Computed values

PET-OMAD-S (machine-learned potential) run on InGa3PSb3 in R3m, no. 160 finished: volume = 27.6 Å³ per atom